Calculated properties

Ti2TaAl in P4/mmm, tetragonal was studied in r²SCAN, where its mass per unit volume equals 7.452 g/cm3, its mean distance to the closest neighbouring atom equals 2.797 Å, its lattice constant a equals 3.293 Å, its unit-cell parameter c equals 6.240 Å and its Ta-site bond length averaged over the 14 nearest neighbours equals 2.981 Å. Within HSE, SrMg2Ti2O7 in P1, triclinic (Cm chemical order, 67% hetero-pairs) is found to have a mass per unit volume of 4.200 g/cm3 and a mean distance to the closest neighbouring atom of 1.942 Å. Within r²SCAN, VAu in P4/mmm, tetragonal (+1.5% uniaxial strain parallel to [001]) is found to have a mass per unit volume of 13.52 g/cm3, a first-shell Au bond distance (max.) of 2.827 Å and a mean strain normal to the load axis of -0.689 %. Cs2TlAlCl6 in Fm-3m, cubic was studied in r²SCAN, where its mass per unit volume equals 3.790 g/cm3, its mean distance to the closest neighbouring atom equals 2.702 Å, its lattice constant a equals 10.76 Å and its Al-site bond length averaged over the 6 nearest neighbours equals 2.333 Å. V2In2C in P63/mmc, hexagonal was studied in GGA-PBEsol, where its mass per unit volume equals 7.522 g/cm3, its mean distance to the closest neighbouring atom equals 2.348 Å, its lattice constant a equals 3.052 Å, its unit-cell parameter c equals 18.80 Å and its V-site bond length averaged over the 3 nearest neighbours equals 2.033 Å. Within r²SCAN, In5AlP2As4 in P4mm is found to have a mass per unit volume of 6.169 g/cm3, a mean distance to the closest neighbouring atom of 2.698 Å, a lattice constant a of 3.930 Å, a unit-cell parameter c of 16.77 Å and an Al-site bond length averaged over the 6 nearest neighbours of 2.700 Å. When Sb2Te3 (R-3m) is measured, the density is 6.5 g/cm³ (300 K). Within GGA-PBEsol, Sb2Te3 in I41md, tetragonal is found to have a mass per unit volume of 6.201 g/cm3, a mean distance to the closest neighbouring atom of 2.912 Å, a lattice constant a of 7.234 Å, a unit-cell parameter c of 12.82 Å and a Sb-site bond length averaged over the 4 nearest neighbours of 2.976 Å. Cd4Sn2SeTe5 in P3m1, trigonal was studied in GGA-PBEsol, where its mass per unit volume equals 7.092 g/cm3, its mean distance to the closest neighbouring atom equals 2.979 Å, its lattice constant a equals 4.277 Å, its unit-cell parameter c equals 20.76 Å and its Cd-site bond length averaged over the 6 nearest neighbours equals 2.990 Å. Within HSE, KTlInF7 in Immm, orthorhombic (Imm2 chemical order, 100% hetero-pairs) is found to have a mass per unit volume of 5.103 g/cm3, a mean distance to the closest neighbouring atom of 2.219 Å, a lattice constant a of 6.800 Å, a unit-cell edge length b of 8.496 Å and a unit-cell parameter c of 11.07 Å. Within GGA-PBEsol, UIrSb in F-43m is found to have a mass per unit volume of 13.35 g/cm3, a mean distance to the closest neighbouring atom of 2.815 Å, a lattice constant a of 6.500 Å and an Ir-site bond length averaged over the 8 nearest neighbours of 2.815 Å. Sc3RuIr2Ga3 in P-62m, hexagonal was studied in GGA-PBEsol, where its mass per unit volume equals 9.467 g/cm3, its mean distance to the closest neighbouring atom equals 2.654 Å, its lattice constant a equals 7.301 Å, its unit-cell parameter c equals 3.151 Å and its Ir-site bond length averaged over the 9 nearest neighbours equals 2.726 Å. Within GGA-PBEsol, FeAgCu2 in I-4m2, tetragonal is found to have a mass per unit volume of 9.391 g/cm3, a mean distance to the closest neighbouring atom of 2.618 Å, a lattice constant a of 3.752 Å, a unit-cell parameter c of 7.304 Å and an Ag-site bond length averaged over the 12 nearest neighbours of 2.630 Å.